Simulation summary

[DD-RSH-CAM] HfP2S6 (Fdd2), Va(S) center, 16b position, fractional coordinates 0.01, 0.22, 0.99 (remark: From another starting structure this defect rearranged the whole cell, so a lower form exists, its energies are upper limits, and its levels may be wrong): transition level above valence band (+1/0) = 0.47 eV, transition level below conduction band (+1/0) = 3.54 eV
[r2SCAN] Mg3Hf2ZrN6 (1 3 1) surface (C2/m), terminated by Mg3Hf2ZrN6 over Mg3Hf2ZrN6, from the bulk band edges: electron affinity = 2.8 eV